C18H18Cl2N2O2 (space group P-1), -1% equibiaxial strain in (010) | rVV10 | calculated minimum direct band gap 2.762 eV
CO2 (space group P42/mnm), at 4 GPa | DSH | calculated minimum direct band gap 12.44 eV
orpiment (As2S3) (space group P21/c), [001] axis strained uniaxially by -2.4% | TM | calculated minimum direct band gap 2.223 eV; vs experiment: unstrained As2S3 (phase not stated): smallest direct gap 2.9 eV (single crystal, optical absorption and reflectivity)
ZnSe (space group R3m) | M05 | calculated minimum direct band gap 3.342 eV; vs experiment: ZnSe (F-43m): band gap 2.58 eV (298 K, direct)
AlIn2GaP3Sb (space group Pm), -0.8% equibiaxial strain in (001) | B3LYP | calculated minimum direct band gap 1.516 eV
CdPb4S4Se (space group R3m), +2.25% uniaxial strain along [11-20] | WC | calculated minimum direct band gap 0.498 eV
C3H9ClSi (space group P21/m) | M08-SO | calculated minimum direct band gap 9.115 eV
Hg3Be5S7Se (space group P3m1), +2.4% biaxial strain in the (10-10) plane | HSE06 | calculated minimum direct band gap 1.040 eV | strain energy 10.38 meV atom⁻¹ | average in-plane stress (tensile positive) 3.634 GPa
C12H4F4Cl2Se2 (space group P-1) | DD-RSH-CAM | calculated minimum direct band gap 4.081 eV
HgZn3S2Se2 (space group R3m), +2% biaxial strain in the (0001) plane, other dimensions held | LMBJ | calculated minimum direct band gap 1.385 eV
AlSiTe3 (space group C2/m), fixed InSiTe3 cell | HSE06+D3(BJ) | calculated minimum direct band gap 1.817 eV
Ga4N2PAs (space group Pmm2) | HSE06+D3(BJ) (remark: doubtful) | calculated minimum direct band gap 0.276 eV
ScTaN2O (space group Fmmm) | DD-RSH-CAM | calculated minimum direct band gap 1.737 eV
C2H3AuClN (space group P21/m), P = 1.5 GPa | M08-SO | calculated minimum direct band gap 6.752 eV
rhombohedral perovskite BiAlO3, [11-20] axis strained uniaxially by -1.2% | LDA | calculated minimum direct band gap 2.958 eV
Na2SiMoN4 (space group I-4) | HSE06 | calculated minimum direct band gap 3.722 eV | VRH shear modulus G 50.98 GPa | isotropic Young's modulus in the Voigt–Reuss–Hill (VRH) scheme 127.3 GPa | C11 160.2 GPa | C12 28.68 GPa | C13 65.20 GPa
BaYAlO4 (space group I4mm) | LDA+U+SOC | calculated minimum direct band gap 3.122 eV
C12H6Se6 (space group C2/c), P = 8 GPa | HSE06+D3(BJ) (remark: doubtful: the cell isn't fully relaxed) | calculated minimum direct band gap 1.268 eV
Mg3CdBeSeTe4 (space group Cm) | r²SCAN | calculated minimum direct band gap 2.091 eV
HgMg4S5 (space group I-4), [110] axis strained uniaxially by +1.5% | LAK | calculated minimum direct band gap 3.178 eV
C4H11NO2Se (space group Pmn21) | HSE06+D3 | calculated minimum direct band gap 5.807 eV | hole effective mass m_h* harmonically averaged over directions 1.346 m0
Al6AsN5 (space group P31m) | LAK | calculated minimum direct band gap 3.792 eV
Cs2ScI5 (space group P4/mmm), [001] axis strained uniaxially by -0.75% | optB86b-vdW | calculated minimum direct band gap 2.000 eV
Ca6SnSiO2 (space group P4/mmm) | SOGGA11 | calculated minimum direct band gap 0.403 eV